Ca2Rh3Sb [R-3m] was studied in r2SCAN-L, where its V/N equals 19 Å³ per atom.
Within DFT-r2SCAN, Cu2HgPbS4 [I-42m] (under 3 GPa) is found to have a relative volume change of -4.097 %.
Within DFT-PBEsol, Ba2HFI2 [P-4m2] is found to have a heat of formation of -2.2 eV atom⁻¹.
Within DFT-PBEsol, TaNbP2 [Pmm2] is found to have a heat of formation of -1.1 eV atom⁻¹.